Calculated properties

According to DFT (r2SCAN), trigonal Cs3BiPa2O9 (P-3m1) has a hole eff. mass (ab plane) of 1.9 m_0 and a hole effective mass along c of 1.2 m_0.
At the r2SCAN+rVV10 level, rhombohedral YZnPS (R-3m) shows a hole eff. mass (ab plane) of 0.56 m_0 and a hole effective mass along c of 1.2 m_0.
At the r2SCAN+rVV10 level, Rb3NaCe3S8 (R-3m) shows a hole eff. mass (ab plane) of 5.6 m_0 and a hole effective mass along c of 15 m_0.
According to r2SCAN+rVV10, monoclinic K2TlGaI4 (P2/m) has a mh* (7° from a) of 2.0 m_0, an effective mass of holes in the b direction of 3.3 m_0 and a hole effective mass at 7° from the normal to the ab plane of 4.7 m_0.